| crystal | space group | system | experiment | functional | result |
|---|---|---|---|---|---|
| hexagonal Ni₂Co₃Pd | P-6m2, no. 187 | - | - | PBEsol+DMFT | long-time d-shell moment in the paramagnet (maximum over sites) 1.277 μB; maximum equal-time d-shell moment 1.772 μB; quasiparticle mass renormalisation 2.874 |
| trigonal SiSbH | P3m1, no. 156 | - | - | rev-vdW-DF2 | bulk modulus B_0 21 GPa |
| B3 BeS | - | +1% biaxial strain in the (110) plane | unstrained BeS (F-43m): band gap 5.5 eV | DFT (r2SCAN) | calculated band-gap energy 3.54 eV |
| monoclinic K₂ThAu₂Te₄ | C2/m, no. 12 | - | - | DFT (r2SCAN) | volume 34.5 Å^3/atom |